Crystal; Space group; System; Method; Remark; Result
BaIrAs2; Cmcm; (001) surface, 9.0 Å film; r2SCAN+D3(BJ); -; calculated band gap 0.00 eV
CaMgSb2 (100); Pmmn; 8.7 Å film; DFT-PBEsol; doubtful: the gap is so narrow that the bands may be crossed or inverted; calculated band gap 0.10 eV
Ni3Fe; P63/mmc; (0001) surface, 8.0 Å film; PBEsol+DMFT; -; "largest lasting moment of a d shell in the paramagnet 2.722 μB; largest instantaneous moment of a d shell 2.873 μB"
TiTaNb2Co8; P-4m2; Pb substituting for Nb, 1 in 4; DFT-PBEsol; doubtful; net spin moment of the cell 5.355 μB
Sr4MoWO8; Cmmm; -; DFT-PBEsol; doubtful; volume 13.9 Å³/atom
AsSeCl; C2/m; -; rVV10; -; bulk modulus 28 GPa
polonium; R-3m; -; DFT-PBEsol; -; density of states within about 0.4 eV of the Fermi level 0.609 states/eV per atom
Sc4SbS2; Cmcm; -; DFT-PBEsol; -; bulk modulus 94 GPa
InGa2Al5N8; Pmm2; -; DFT-r2SCAN; -; "lattice constant a 2.946 Å; lattice constant b 8.361 Å; lattice constant c 5.924 Å"
CaYS2; P63/mmc; substitutional zirconium impurity at the calcium site (ZrCa), 1 in 8; mBEEF; doubtful: it includes the strain energy of another functional's geometry; substitution energy 2.06 eV
InGa2Al3P6 (100); C2; 11.7 Å film; N12-SX; -; ionization energy 6.00 eV
SrCu2Se2 (11-20); P-3m1; 10.3 Å film; WC; -; ionization energy 3.72 eV